DFT results

Within r²SCAN+rVV10, a (100) slab of AsPO4 (space group Pnma, no. 62) is found to have a semilocal ionisation energy of 9.66 eV and a semilocal electron affinity of 4.23 eV.